Calculated properties

ScVSn in P4/nmm by DFT (r2SCAN) (remark: elastically unstable) -> mass density 5.77 g/cm3
BaAg$_{2}$SbAs in #129 by r2SCAN+rVV10 -> electric field gradient V$_{zz}$ at Ba 0.77 ×10²¹ V/m², asymmetry parameter of the electric field gradient at Ba 0.00, absolute value of eQV_zz/h at the barium nucleus 4.40 MHz, highest-frequency Ba NQR line 2.20 MHz, electric field gradient V$_{zz}$ at Sb 3.81 ×10²¹ V/m², asymmetry parameter of the electric field gradient at Sb 0.00
Mg$_{2}$RhSi$_{2}$ in #127 by DFT (r2SCAN) -> formation enthalpy -0.5 eV atom⁻¹
Hf$_{2}$ZrNiPt$_{2}$Al$_{3}$ in #38 by DFT (r2SCAN) -> ε″ (interband, 0.5 eV) 5.8, ε″ (interband, 0.75 eV) 17, ε″ (interband, 1 eV) 34, ε″ (interband, 1.25 eV) 36, ε″ (interband, 1.5 eV) 29, ε″ (interband, 2 eV) 27
CsHgAsSe$_{3}$ in #14 by r2SCAN+rVV10 -> single-crystal elastic constant C11 42.5 GPa, single-crystal elastic constant C12 9.3 GPa, single-crystal elastic constant C13 7.2 GPa, single-crystal elastic constant C22 25.9 GPa, single-crystal elastic constant C23 7.0 GPa, single-crystal elastic constant C33 35.1 GPa
Sc$_{5}$Cu$_{4}$Ga in #123 by DFT (r2SCAN) -> mean atomic volume 17 Å^3/atom
PaHCl$_{2}$ in #194 by r2SCAN+rVV10 -> ε″ (interband, 0.5 eV) 8.0, ε″ (interband, 0.75 eV) 11, ε″ (interband, 1 eV) 18, ε″ (interband, 1.25 eV) 5.4, ε″ (interband, 1.5 eV) 2.7, ε″ (interband, 2 eV) 1.2
BaCu$_{2}$Ga$_{5}$ in #71 by DFT (r2SCAN) -> ratio of absorption cross-section to particle volume for a small sphere suspended in water at wavelengths of 400 to 700 nm 11 μm²/μm³, ratio of absorption cross-section to particle volume for a small sphere suspended in water at wavelengths of 700 to 1350 nm 3.7 μm²/μm³
YRhCu in #63 by DFT (r2SCAN) -> mean atomic volume 18 Å^3/atom
MnSnF$_{4}$ in #2 by r2SCAN+U -> average Mn Bader charge 1.66 e, average Sn Bader charge 1.62 e, average F Bader charge -0.82 e
TiNiRhAu in #47 by DFT (r2SCAN) -> unscreened free-electron (Drude) plasma energy 2.51 eV, lowest principal unscreened plasma frequency 2.25 eV, lowest plasmon energy 12.24 eV, solar absorptance α$_{s}$ (opaque) 36 %, T$_{vis}$ of a 10 nm film 7 %, hyperbolic bandwidth 0.00 eV
Ba$_{2}$Cu$_{2}$AsP in #187 by DFT (r2SCAN) -> mean atomic volume 24 Å^3/atom